threefold vacancy beside Ta and Sr in HfO2 at Δμ(O) = −1 eV by VASP (PBEsol, Makov-Payne) -> thermal depth of the first trapped electron 1.15 eV, optical trap depth E_opt for the first electron 2.28 eV, defect correlation energy U 0.300 eV, binding energy E_bind 1.96 eV